Simulation summary

crystal & space group & method & result \\
\hline
Ca2IrGa2 & C2/c & DFT (r2SCAN) & principal EFG component Vzz at the Ir site -10.9 ×10²¹ V/m²; quadrupole asymmetry parameter for iridium 0.76 \\
AuCu2Pt5 & No. 55 & DFT (r2SCAN) & principal EFG component Vzz at the Au site -8.23 ×10²¹ V/m²; quadrupole asymmetry parameter for gold 0.00; absolute value of eQV_zz/h at the gold nucleus 109 MHz; maximum gold nuclear quadrupole resonance (NQR) frequency 54.5 MHz \\